At the HSEsol level, Ba2FeNbO6 (P4/mmm, no. 123) (at 7.5 GPa) shows a magnetic moment of 0.5 Bohr magnetons per atom.

According to PBEsol, Fe2Co3Ni3 (P4mm) has a magnetic moment of 1.5 Bohr magnetons per atom.

At the PBEsol level, FeSi (F-43m, no. 216) shows a magnetic moment of 0.5 Bohr magnetons per atom. Experimentally, FeSi (phase not stated) has a saturation moment per atom of 0.1 μB (5 K, disordered alloy, per Fe atom, magnetisation measurements).

At the PBEsol level, La2CoSnO6 (P4/mmm) (at 6 GPa) (remark: doubtful) shows a magnetic moment of 0.1 Bohr magnetons per atom.

At the PBE level, NbCo2Cu (P3m1, no. 156) shows a magnetic moment of 0.8 Bohr magnetons per atom.

At the PBE level, RhCoAs (Pnma, no. 62) shows a magnetic moment of 0.1 Bohr magnetons per atom.

At the r2SCAN level, LiNiBO3 (Cc, no. 9) shows a magnetic moment of 0.3 Bohr magnetons per atom.

According to PBE+U, Gd3ZnAlS7 (P6_3, no. 173) has a magnetic moment of 1.8 Bohr magnetons per atom.

At the r2SCAN level, Mn3Co6Ga2Sb (P-3m1, no. 164) shows a magnetic moment of 1.2 Bohr magnetons per atom.

At the PBEsol level, MnFeNi2 (Pmmm, no. 47) (+1.2% shear strain between [010] and [001]) (remark: not the ground state) shows a magnetic moment of 1.2 Bohr magnetons per atom.

According to r2SCAN, ordered Ba0.5Ca0.5RuO3 (Imm2, no. 44) (on the lattice of BaSrRu2O6) has a magnetic moment of 0.4 Bohr magnetons per atom.

At the PBE level, Ta2TiVGe4 (P2/m, no. 10) shows a magnetic moment of 0.1 Bohr magnetons per atom.

According to LDA, layered LiCrO2 (R-3m) (remark: not the ground state) has a magnetic moment of 0.8 Bohr magnetons per atom.

At the BLYP level, Co3Cu2 (P-3m1, no. 164) (+3.6% uniaxial strain along [0001], other dimensions held) shows a magnetic moment of 0.9 Bohr magnetons per atom.

At the PBEsol level, TmLi2In (Fm-3m, no. 225) (on the lattice of TmAu2In) shows a magnetic moment of 0.4 Bohr magnetons per atom.

At the r2SCAN level, cubic Mn3Ga (Fm-3m) (remark: not the ground state) shows a magnetic moment of 1.5 Bohr magnetons per atom. When Mn3Ga (cubic D0_3, Fm-3m) is measured, the saturation moment per atom is 0.133 μB (film, 300 K, on V-buffered MgO, possible atomic disorder).